| crystal | space group | case | theory | remark | result |
|---|---|---|---|---|---|
| tetragonal rutile tin dioxide | - | F substitutional on O next to a vacant Sn site, charge -2, spin 1/2, about C1 symmetry, nucleus: F with 2 Sn at 2.05 to 2.07 Å, part of the defect, 4.54 Å from the atom with the most spin | HSE06 | in a test radical the isotropic part was over 25% off the all-electron value | ¹⁹F principal hyperfine coupling constant (smallest in magnitude) -0.89 MHz; intermediate-magnitude principal value of the ¹⁹F hyperfine tensor -1.00 MHz; largest-magnitude principal value of the ¹⁹F hyperfine tensor 1.44 MHz; core spin-polarization component of the ¹⁹F isotropic HFCC 0.00 MHz |
| a-TiO2(101) (a = anatase), initially bare, with 0.9 O per nm² each replaced by 2 F | - | surface area of 1.16 nm² per cell | rev-vdW-DF2//r²SCAN+rVV10 | - | shift of the vacuum level from the unmodified surface, relative to the potential deep in the slab 0.36 eV |
| bare Si(100) p(2×2) surface with tilted dimers | - | Cl atom (bonded to Si, and to Si of the surface) of intact adsorbed Si2Cl6, surface concentration Γ = 0.85 nm⁻² | r²SCAN ΔSCF on r²SCAN+rVV10 geometries | its lab check passed, but had no case like this; at best metastable, as a reacted form is lower | E_B(Cl 2p3/2) (adsorbate-free surface E_vac = 0, calibrated to one experimental line) 205.08 eV |
| Pd2SrP2 | I4/mmm, #139 | geometry optimized at the r²SCAN level | HSE06 | - | a-axis ρ₀λ figure of merit in the constant-mean-free-path approximation 16.6 ×10⁻¹⁶ Ω m²; product of bulk resistivity and electron mean free path for current along c, with constant mean free path 10.3 ×10⁻¹⁶ Ω m²; ρ×λ figure of merit (constant mean free path, from the isotropic average of the conductivity tensor) 13.8 ×10⁻¹⁶ Ω m² |
| Co substituting for Si at the coincidence interface of Si-terminated CoSi2(111) with β-Si3N4(0001) | - | one antisite atom per 0.49 nm², matched at 4:1 surface cells, rotated by 0°, Si3N4 strained by -1.2% and -1.2% | RPBE | the same calculation in r2SCAN missed its lab check; an idealized interface, with no sites tried inside the Si3N4; the fracture surfaces are metastable | change in work of separation per antisite atom from the Rice–Wang model, antisite on the CoSi2 fracture surface, negative for embrittlement -0.78 eV |
| native oxide of molybdenum, modeled as amorphous MoO3 with 4.1 OH per nm² | - | (dimethylamino)trimethylsilane adsorbed, A = 1.46 nm² per cell | transition-state theory on optB88-vdW//r²SCAN+rVV10 | not checked against measurements; a lower, reacted state exists; an electron probably moves on adsorption; one patch of a glass that a learned potential made; the adsorbed molecule is an ion | activation energy of non-dissociative desorption at 250 °C (Arrhenius) 0.98 eV; common logarithm of k_des in s⁻¹ for the molecularly adsorbed species leaving intact at 150 °C 5.9; common logarithm of k_des in s⁻¹ for the molecularly adsorbed species leaving intact at 250 °C 8.2; common logarithm of k_des in s⁻¹ for the molecularly adsorbed species leaving intact at 350 °C 9.7; common logarithm of k_des in s⁻¹ for the molecularly adsorbed species leaving intact at 450 °C 10.7 |
| beta-Si3N4 | P63/m | Sb on N's site, charge +1, spin 1/2, on the N site with 3 Si at a mean 1.74 Å, about Cs symmetry, nucleus: N with 3 Si at 1.75 to 1.76 Å, 2.69 Å from the atom with the most spin, mean of 2 alike | r²SCAN on HSE06 geometries | this charge is never the stable one; in a test radical the isotropic part was over 25% off the all-electron value | a_iso(¹⁴N) 27.4 MHz; nitrogen-14 anisotropic hyperfine parameter (A∥ − a)/2 6.65 MHz |
| gas-phase negative ion formation via e⁻ + Al(SiH3)Cl → Al(SiH3)⁻ + Cl | - | - | CCSD(T)//ωB97X-D3(BJ) | not checked against measurements | thermodynamic threshold energy at 0 K 3.02 eV |
| the first intermediate in the aqueous cleavage of the Si-C bond of SiF3-CH2SiH3 (a cluster model of SiC or SiCO) by HF2⁻ | - | 3 further explicit waters, etchant at 1 mol/L, associative path; at this point: adduct | B3LYP-D4/C-PCM | - | internuclear distance of the scissile Si–C bond to the leaving group 1.861 Å |
| WSi2 (tungsten disilicide) | I4/mmm, #139 | silicon atoms randomly occupying tungsten lattice sites, concentration 37% on the tungsten sublattice, 12.2 per 100 sites overall | LDA on PBEsol geometries | the lattice partly rebuilt itself on relaxing | electronic density of states at the Fermi energy, N(E_F) 0.31 states/(eV atom) |
| GaAl7N8 | Cm | La on Al's site, an ordered alloy, on the 2a site with 4 N neighbours at a mean 1.90 Å | DD-RSH-CAM | - | distance between La and its nearest neighbor N in the +2 charge state 2.22 Å; La off-site displacement, q = +2 0.14 Å; distance between La and its nearest neighbor N in the +1 charge state 2.25 Å; La off-site displacement, q = +1 0.15 Å; distance between La and its nearest neighbor N in the 0 charge state 2.26 Å; La off-site displacement, q = 0 0.01 Å |
| amorphous SiO2 with 4.1 F/nm² | - | ligand transfer F* + SiCl2(CH3)2 → Cl* + SiFCl(CH3)2, which hands Cl to a top Si atom (originally bonded to 3 O and 1 F), surface area of 1.45 nm² per cell | r²SCAN+rVV10 | one patch of a glass that a learned potential made | ZPE correction to E_a (from the adsorbed state) -0.02 eV; zero-point vibrational energy correction to the TS energy, with separated reactants as the zero of energy 0.01 eV; zero-point correction to the adsorption energy before reaction 0.03 eV; reaction ZPE change, ΔZPE_rxn (separated products minus separated reactants) -0.01 eV |
| amorphous InGaZnO_x (In/Ga/Zn molar ratio 2/1/1) | - | In atom (bonded to 6 O at 2.15 to 2.27 Å), defect-free, melt-quenched sample 7 | r²SCAN with semicore states | such values missed their lab check, which had only other elements; a learned potential made the glass | ¹¹⁵In NQCC (C_Q) -144 MHz |
| surface reaction RuCl2(CO)3(ads) + Al(ads) → RuCl(CO)3(ads) + AlCl(ads) on Ru(0001) | - | - | rev-vdW-DF2 | this method puts whole depositions too far uphill | ΔE_rxn (species adsorbed separately) -0.99 eV |
| RuSi (ruthenium monosilicide) | Pm-3m, #221 | vacant Si site | PBEsol + dilute-defect thermodynamics with r²SCAN vibrations | the same calculation in r2SCAN missed its lab check on diffusion in compounds | log10 of the equilibrium defect concentration per lattice site at 400 °C in the stoichiometric crystal -5.7; log10 of the equilibrium defect concentration per lattice site at 400 °C with 0.2 at.% excess Ru -2.4; log10 of the equilibrium defect concentration per lattice site at 400 °C with 0.2 at.% excess Si -8.9 |
| amorphous Al2O3 with 7.2 F atoms/nm² | - | surface Al atom (bonded to F and 4 O, and to F of the adsorbate; 3.5 Å below the adsorbate-free surface's top heavy atom) beside reacted NF3 (split into NO (with O from the slab, with no bond to the surface) and 3 × F (on Al)), surface concentration Γ = 0.90 nm⁻² | PBEsol ΔSCF on r²SCAN+rVV10 geometries | its lab check passed, but had no case like this; one small patch, and a learned potential made the glass; the surface is metastable, as it has a lower form; other products may be lower | ΔBE(Al 2p3/2) vs. the substrate peak 0.42 eV |